Simulation summary

Calculations on an Ag_i center in beta-silicon nitride (charge -2, spin 1/2, about Cs symmetry, nucleus: N with 3 Si at 1.67 to 1.74 Å, 3.98 Å from the atom with the most spin) with HSE06 (remark: this charge is never the stable one) yield a smallest-magnitude principal value of the ¹⁴N hyperfine tensor of 6.07 MHz, a principal component of A(¹⁴N) with the second-largest magnitude of 6.13 MHz, a ¹⁴N hyperfine A-tensor eigenvalue with the largest absolute value of 7.71 MHz and a core polarisation term of the ¹⁴N isotropic HFCC of -0.32 MHz.
Calculations on the Sc_Ga–V_N center in wurtzite gallium(III) nitride (charge -1, spin 1, about Cs symmetry, nucleus: N with 4 Ga at 1.94 to 2.00 Å, 3.14 Å from the atom with the most spin) with HSE06 (remark: the ground state is unsure) yield a smallest-magnitude principal value of the ¹⁴N hyperfine tensor of 19.1 MHz, a principal component of A(¹⁴N) with the second-largest magnitude of 19.3 MHz, a ¹⁴N hyperfine A-tensor eigenvalue with the largest absolute value of 24.3 MHz and a core polarisation term of the ¹⁴N isotropic HFCC of -1.51 MHz.
Calculations on the Hf_Al–V_Al center in wurtzite aluminum nitride (charge 0, spin 1, about Cs symmetry, nucleus: N with 3 Al at 1.87 to 1.89 Å, with the most spin, mean of 2 alike) with HSE06 yield a smallest-magnitude principal value of the ¹⁴N hyperfine tensor of -4.48 MHz, a principal component of A(¹⁴N) with the second-largest magnitude of -4.59 MHz, a ¹⁴N hyperfine A-tensor eigenvalue with the largest absolute value of 52.3 MHz and a core polarisation term of the ¹⁴N isotropic HFCC of -18.8 MHz.